formula & symmetry & case & theory & remark & smallest-magnitude principal value of the ³¹P hyperfine tensor [MHz] & intermediate-magnitude principal value of the ³¹P hyperfine tensor [MHz] & largest-magnitude principal value of the ³¹P hyperfine tensor [MHz] \\
\hline
zinc-blende gallium(III) phosphide & F-43m & P vacancy adjacent to a Zn substitutional on Ga (VP–ZnGa), charge +1, spin 1/2, about C3v symmetry, nucleus: P with 4 Ga at 2.32 to 2.39 Å, 2.32 Å from the atom with the most spin, mean of 6 alike & HSE06 & this charge is never the stable one; the isotropic part lacks core polarization & 0.81 & 2.38 & 11.8 \\